3C-SiC (F-43m), Al on Si's site next to C on Si's site, 3C polytype, charge 0, spin 1/2, about Cs symmetry, nucleus: Si with 4 C at 1.86 to 1.94 Å, 1.94 Å from the atom with the most spin, mean of 2 alike by PBEsol on HSE06 geometries => net spin on the atom (in its Voronoi cell) 0.008 electrons
monoclinic HfO2 (P21/c), La on Hf's site next to Zr on Hf's site, charge 0, spin 1/2, about C1 symmetry, nucleus: Hf with 7 O at 2.02 to 2.46 Å, 2.04 Å from the atom with the most spin by HSE => net spin on the atom (in its Voronoi cell) -0.014 electrons, net s spin on the atom (in its PAW sphere) -0.001 electrons, net p spin on the atom (in its PAW sphere) -0.001 electrons, net d spin on the atom (in its PAW sphere) -0.014 electrons
HfZrO4 (Pc), Sr on Hf's site next to Ti on Hf's site, polar orthorhombic phase, Hf and Zr in alternate (001) planes, charge -1, spin 1/2, about C1 symmetry, nucleus: Sr with 8 O at 2.33 to 3.02 Å, part of the defect, 2.33 Å from the atom with the most spin by PBEsol on HSE06 geometries (remark: this charge is never the stable one) => net spin on the atom (in its Voronoi cell) 0.021 electrons
zinc-blende SiGe (F-43m), interstitial W, an ordered alloy, charge +1, spin 1/2, about C3v symmetry, nucleus: W with 4 Si at 2.44 to 2.52 Å and 6 Ge at 2.79 to 2.87 Å, part of the defect and with the most spin by r²SCAN on HSE06 geometries (remark: sensitive to the k-mesh) => net spin on the atom (in its Voronoi cell) 0.293 electrons
monoclinic zirconium(IV) oxide, substitutional Rh on the Zr site, charge 0, spin 1/2, about C1 symmetry, nucleus: Rh with 6 O at 1.90 to 2.21 Å, part of the defect and with the most spin by DD-PBE0 on HSE06 geometries => net spin on the atom (in its Voronoi cell) 0.689 electrons
diamond-cubic germanium, Co at a substitutional site, at the measured lattice, charge 0, spin 1/2, about C3v symmetry, nucleus: Ge with 1 Co at 2.38 Å and 3 Ge at 2.44 to 2.47 Å, 2.38 Å from the atom with the most spin, mean of 3 alike by r²SCAN on HSE06 geometries (remark: may be spin-contaminated) => net spin on the atom (in its Voronoi cell) -0.069 electrons
hexagonal La2O3 (P-3m1), Cr on La's site, charge -2, spin 5/2, about C1 symmetry, nucleus: La with 8 O at 2.35 to 2.92 Å, 5.52 Å from the atom with the most spin by PBEsol on HSE06 geometries (remark: this charge is never the stable one; the ground state is unsure) => net spin on the atom (in its Voronoi cell) 0.006 electrons
rutile tin(IV) oxide (#136), substitutional Cu on the Sn site, charge 0, spin 3/2, about C2v symmetry, nucleus: Sn with 6 O at 2.05 to 2.08 Å, 3.58 Å from the atom with the most spin, mean of 2 alike by DD-PBE0 on HSE06 geometries (remark: the ground state is unsure) => net spin on the atom (in its Voronoi cell) 0.001 electrons
diamond cubic elemental silicon (#227), Bi at a substitutional site complexed with Te at a substitutional site, charge 0, spin 1/2, about C3v symmetry, nucleus: Si with 4 Si at 2.35 to 2.36 Å, 5.72 Å from the atom with the most spin, mean of 6 alike by DD-PBE0 on HSE06 geometries (remark: probably depends on the cell's size) => net spin on the atom (in its Voronoi cell) 0.006 electrons
wurtzite aluminium nitride (#186), substitutional Si on the Al site complexed with interstitial N, charge +1, spin 1/2, about Cs symmetry, nucleus: Al with 5 N at 1.90 to 2.17 Å, 2.17 Å from the atom with the most spin by DD-PBE0 on HSE06 geometries => net spin on the atom (in its Voronoi cell) -0.002 electrons
zincblende indium monophosphide (#216), substitutional Ga on the P site, charge 0, spin 1, about C3v symmetry, nucleus: In with 4 P at 2.55 to 2.56 Å, 6.55 Å from the atom with the most spin, mean of 3 alike by PBEsol on HSE06 geometries (remark: the ground state is unsure) => net spin on the atom (in its Voronoi cell) 0.008 electrons
sapphire (aluminum(III) oxide), substitutional La on the Al site complexed with substitutional Zn on the Al site, charge 0, spin 1/2, about C1 symmetry, nucleus: Al with 6 O at 1.85 to 1.98 Å, 1.85 Å from the atom with the most spin by DD-PBE0 on HSE06 geometries => net spin on the atom (in its Voronoi cell) -0.006 electrons